{"compound": "interface of CdTe with Cd0.375Hg0.625Te, coherently strained to (110)-oriented CdTe", "method": "HSE06 + spin-orbit coupling", "barrier height for electrons going from the first layer to the second layer [eV]": -0.747, "barrier height for holes going from the first layer to the second layer [eV]": -0.309, "theoretical energy gap of the first layer [eV]": 1.27, "theoretical energy gap of the second layer [eV]": 0.210}
{"compound": "interface of In0.625Ga0.375As0.875P0.125 with Al0.75In0.25As, coherently strained to (001)-oriented InP", "method": "HSE06 + spin-orbit coupling", "barrier height for electrons going from the first layer to the second layer [eV]": 0.814, "barrier height for holes going from the first layer to the second layer [eV]": 0.280, "theoretical energy gap of the first layer [eV]": 0.659, "theoretical energy gap of the second layer [eV]": 1.75}
{"compound": "interface of In0.1875Ga0.8125As0.25Sb0.75 with AlSb0.9375As0.0625, coherently strained to (001)-oriented GaSb", "method": "HSE06 + spin-orbit coupling", "barrier height for electrons going from the first layer to the second layer [eV]": 0.789, "barrier height for holes going from the first layer to the second layer [eV]": 0.399, "theoretical energy gap of the first layer [eV]": 0.313, "theoretical energy gap of the second layer [eV]": 1.50}
{"compound": "interface of β-In0.25Al0.75GaO3 with β-Ga0.5Al1.5O3, coherently strained to (001)-oriented β-AlGaO3", "method": "a dielectric-dependent hybrid + spin-orbit coupling", "barrier height for electrons going from the first layer to the second layer [eV]": 0.951, "theoretical energy gap of the first layer [eV]": 5.63, "theoretical energy gap of the second layer [eV]": 6.91}
{"compound": "interface of CdSe with Zn0.25Mg0.75Se0.0625Te0.9375, coherently strained to (001)-oriented ZnTe", "method": "HSE06 + spin-orbit coupling", "barrier height for electrons going from the first layer to the second layer [eV]": 1.55, "barrier height for holes going from the first layer to the second layer [eV]": -0.336, "theoretical energy gap of the first layer [eV]": 1.38, "theoretical energy gap of the second layer [eV]": 2.60}
{"compound": "interface of CaSnO3 with PbGe0.75Ti0.25O3, coherently strained to (001)-oriented GdScO3", "method": "a dielectric-dependent hybrid + spin-orbit coupling", "remark": "this method failed a lab check: barrier for electrons", "barrier height for electrons going from the first layer to the second layer [eV]": -0.744}
{"compound": "interface of AgTaO3 with NaSbO3, coherently strained to (001)-oriented LaAl0.75Ga0.25O3", "method": "a dielectric-dependent hybrid + spin-orbit coupling", "remark": "this method failed a lab check: barrier for electrons", "barrier height for electrons going from the first layer to the second layer [eV]": -0.858}
{"compound": "interface of Al0.3125In0.6875As with Ga0.5In0.5Sb, coherently strained to (110)-oriented GaSb", "method": "HSE06 + spin-orbit coupling", "barrier height for electrons going from the first layer to the second layer [eV]": 0.645, "barrier height for holes going from the first layer to the second layer [eV]": -0.833, "theoretical energy gap of the first layer [eV]": 0.580, "theoretical energy gap of the second layer [eV]": 0.392}
{"compound": "interface of Cd0.5625Zn0.4375Se with Hg0.5625Cd0.4375S0.875Se0.125, coherently strained to (001)-oriented InP", "method": "HSE06 + spin-orbit coupling", "barrier height for electrons going from the first layer to the second layer [eV]": -0.809, "barrier height for holes going from the first layer to the second layer [eV]": 0.0877, "theoretical energy gap of the first layer [eV]": 1.68, "theoretical energy gap of the second layer [eV]": 0.964}
{"compound": "In0.375Al0.5Ga0.125N/AlN on GaN(0001)", "method": "HSE06 + spin-orbit coupling", "barrier height for electrons going from the first layer to the second layer [eV]": 1.90, "theoretical energy gap of the first layer [eV]": 2.47, "theoretical energy gap of the second layer [eV]": 5.08}
{"compound": "In0.125Ga0.875As0.125Sb0.875/In0.125Al0.6875Ga0.1875Sb on GaSb(001)", "method": "HSE06 + spin-orbit coupling", "barrier height for electrons going from the first layer to the second layer [eV]": 0.641, "barrier height for holes going from the first layer to the second layer [eV]": 0.220, "theoretical energy gap of the first layer [eV]": 0.404, "theoretical energy gap of the second layer [eV]": 1.27}
{"compound": "interface of Cd0.875Zn0.125Se with Zn0.3125Cd0.1875Mg0.5Se0.75Te0.25, coherently strained to (001)-oriented Zn0.25Cd0.75Se", "method": "HSE06 + spin-orbit coupling", "barrier height for electrons going from the first layer to the second layer [eV]": 0.828, "barrier height for holes going from the first layer to the second layer [eV]": 0.00347, "theoretical energy gap of the first layer [eV]": 1.44, "theoretical energy gap of the second layer [eV]": 2.27}
{"compound": "interface of In0.3125Ga0.6875As0.4375P0.5625 with Al0.5625In0.4375P, coherently strained to (001)-oriented GaAs0.9375P0.0625", "method": "HSE06 + spin-orbit coupling", "barrier height for electrons going from the first layer to the second layer [eV]": 0.0497, "barrier height for holes going from the first layer to the second layer [eV]": 0.585, "theoretical energy gap of the first layer [eV]": 1.55, "theoretical energy gap of the second layer [eV]": 2.18}
{"compound": "interface of Cd0.6875Zn0.3125Se with Zn0.5Mg0.5Se0.6875Te0.3125, coherently strained to (001)-oriented Zn0.375Cd0.625Se", "method": "HSE06 + spin-orbit coupling", "barrier height for electrons going from the first layer to the second layer [eV]": 0.873, "barrier height for holes going from the first layer to the second layer [eV]": -0.0686, "theoretical energy gap of the first layer [eV]": 1.57, "theoretical energy gap of the second layer [eV]": 2.37}
{"compound": "interface of In0.4375Al0.5Ga0.0625As with In0.125Ga0.875As0.125Sb0.875, coherently strained to (001)-oriented InP", "method": "HSE06 + spin-orbit coupling", "barrier height for electrons going from the first layer to the second layer [eV]": 0.227, "barrier height for holes going from the first layer to the second layer [eV]": -1.11, "theoretical energy gap of the first layer [eV]": 1.40, "theoretical energy gap of the second layer [eV]": 0.517}
{"compound": "In0.5625Al0.125Ga0.3125As/InAs0.3125P0.6875 on InP(001)", "method": "HSE06 + spin-orbit coupling", "barrier height for electrons going from the first layer to the second layer [eV]": 0.0811, "barrier height for holes going from the first layer to the second layer [eV]": 0.168, "theoretical energy gap of the first layer [eV]": 0.771, "theoretical energy gap of the second layer [eV]": 1.02}